First-principles data

* zinc-blende Si0.5Ge0.5, silicon–germanium divacancy, an ordered alloy, charge -1, spin 1/2, about C1 symmetry, nucleus: Si with 4 Ge at 2.39 to 2.43 Å, 5.88 Å from the atom with the most spin: HSE06 (remark: the ground state is unsure; sensitive to the k-mesh; the isotropic part lacks core polarization) isotropic part of the ²⁹Si hyperfine tensor -27.2 MHz, axial spin-dipolar term b of the ²⁹Si A-tensor (A∥ = a_iso + 2b) -6.07 MHz